First-principles data

BSE on r2SCAN gives La(CO₃)(NO₃) in #187 a linear dichroism in N K-edge XAS of 20.78 Mb and a Bethe-Salpeter exciton binding energy E_b of the first N 1s absorption peak of 5.6 eV.
r²SCAN gives germanium disulfide(112) in #122 a surface energy σ of 0.45 J/m2.
r2SCAN+rVV10 predicts that MgSi2H2Br2 in R-3m has an atomic volume of 20.9 Å³/atom.
r²SCAN gives Mg₂AlSbN₄ in #82 a ρ_calc of 4.17 g/cm³, a ΔE vs. competing phases of 28 meV per atom and a cohesive energy per atom of 4.39 eV/atom.
an independent-particle absorption spectrum (r2SCAN, shifted to HSE06's gap) predicts that ZrMo₆S₈ in #2 (remark: by direct transitions alone, 0.15 eV above the indirect gap) has a photon energy at which the absorption coefficient reaches 1 μm⁻¹ of 1.02 eV.
r2SCAN+rVV10 predicts that scrutinyite-type tin dioxide has a ρ_calc of 7.08 g/cm³, a ΔE vs. competing phases of 13 meV per atom and a cohesive energy per atom of 4.99 eV/atom. Experimentally, SnO2 (P42/mnm) has a cohesive energy of 1381.1 kJ/mol (enthalpy of atomisation at 298.15 K). Experimentally, SnO2 (tetragonal, hexagonal or orthorhombic) has a density of 6.95 g/cm³.
HSE06 predicts that Zn₂SbAs in #19 has a calculated direct gap E_g^dir of 0.90 eV.
Boltzmann equation in PET-OMat, on a structure that the potential relaxed and DFT didn't gives CuPtO₂ in #53 (temperature: 300, grain: 50) a fractional contribution of the wave-like channel to κ_ph at room temperature from the BTE using a machine-learning potential (MLP) of 0.59 %, a four-phonon scattering rate normalized to the total rate for heat-carrying phonons at room temperature (BTE with MLP force constants) of 12.4 %, a phonon MFP at 50% of cumulative κ_L at room temperature from the Boltzmann transport equation with an MLIP of 108.7 nm, an a-axis lattice thermal conductivity at room temperature (BTE, machine-learned potential) of 34.37 W m⁻¹ K⁻¹, a phononic thermal conductivity κ_ph parallel to the crystallographic b axis at room temperature from the BTE with a machine learning potential (MLP) of 18.68 W m⁻¹ K⁻¹ and a lattice thermal conductivity κ_L in the c direction at room temperature from the phonon BTE with a machine learning interatomic potential of 27.76 W m⁻¹ K⁻¹.